Computed values

According to r2SCAN+rVV10, cubic HfO2(111) (distorted by relaxation)/InSe monolayer (remark: this method missed its lab check) has a static permittivity of the film's bulk crystal along the normal of 31.9 and an electronic permittivity of the film's bulk crystal along the normal of 4.93.
At the a dielectric-dependent hybrid + SOC level, the β-(Al0.625Ga0.375)2O3–β-(Al0.25Ga0.75)2O3 heterointerface, pseudomorphic on β-(Al0.25Ga0.75)2O3(010) shows an electron barrier from the first layer into the second of -0.826 eV, a theoretical first layer's gap of 6.528 eV and a theoretical second layer's gap of 5.583 eV.
At the r2SCAN meta-GGA level, a-SiO2/largely crystalline HfO2 with a mixed DyO_x–YO_x layer (50% Dy, 50% Y) (remark: a learned potential made the glass) shows a threshold shift of -0.301 V, an added thickness of 2.573 Å and an energy per cation from its crystalline oxide of -0.036 eV.
At the r2SCAN+rVV10 level, Y5Ge3(0001)/GeSb2Te4(0001) shows a shortest distance across of 2.95 Å and an interface dipole of -2.18 eV.
At the r2SCAN with hybrid band edges level, an a-Ge0.6Al0.4O1.31N0.33/4H-SiC stack (remark: a learned potential made the glass; this method failed a lab check: barrier for electrons) shows an electron barrier of 0.278 eV.
At the r2SCAN+rVV10 level, CuAu(101) on PtSi(111) (MnP structure) shows a work of separation of 2.24 J/m², a work of adhesion (at most twice the metal's surface energy) of 2.24 J/m² and a spacing of 1.84 Å.
According to r2SCAN+rVV10, ZnO(10-10)/trigonal SiO2(10-10) has a shortest distance across of 1.67 Å.
At the r2SCAN+rVV10 with HSE06 band edges level, the NiTiO3(0001)/AcCl3(10-10) heterojunction shows a valence offset (film less substrate) of 0.09 eV and a conduction offset (film less substrate) of -2.02 eV.
At the r2SCAN with HSE06 band edges level, a film of Tm on CdS(0001) (remark: this method failed a lab check: a barrier's change between two contacts on one III–V crystal; this method failed a lab check: a barrier's change between two nitrides or other such compounds on Si or Ge; 4f levels left out) shows an electron barrier of 0.13 eV and a hole barrier of 2.03 eV.
At the r2SCAN+rVV10 level, the interface between Mo(110) and ZrSiO4(100) (remark: this method failed a lab check: a work of adhesion's change between two substrates) shows a work of separation of 1.28 J/m², a work of adhesion (at most twice the metal's surface energy) of 1.28 J/m² and a contact angle of 128 degrees.
At the r2SCAN+rVV10 with HSE06 band edges level, I4/mcm CsN3(100) on Pmn21 Cu2CdSiS4(010) shows a valence offset (film less substrate) of -1.62 eV and a conduction offset (film less substrate) of 1.42 eV.
At the r2SCAN with HSE06 band edges level, a film of Nb on ZnO(10-10) (remark: this method failed its lab check) shows an electron barrier of -0.19 eV and a hole barrier of 2.69 eV.